Crystal  Symmetry  Case  Method  Remark  Result
Ag4La3LuO4  I4mm  -  optPBE-vdW  -  calculated band gap 0.00 eV
BIn3P4  P-4m2  -  MACE-MPA-0 (machine-learned potential)  -  lowest optical phonon at the zone centre (negative if imaginary) 55.59 cm⁻¹
CuMn2MoO6  R3  -  optB88-vdW  doubtful: it includes the strain energy of another functional's geometry  formation energy -1.74 eV per atom
H6Li2O6Pt  P-3  -2.25% (0001) biaxial strain, out-of-plane dimension fixed  HSE06+D3  -  calculated band gap 4.61 eV
AsIrTe  Pmn2_1  (100) plane strained biaxially by -1%  rSCAN  -  volume 20.4 Å³ per atom
ordered MgSe0.5S0.5  P3m1  (3,3) superlattice  vdW-DF  -  calculated band gap 3.10 eV
KO2Rh  Fd-3m  -  PBEsol  -  bulk modulus 146 GPa
B2NiTi2  P4/mbm  with the lattice vectors of Ti2RuB2  vdW-DF-cx  -  calculated band gap 0.00 eV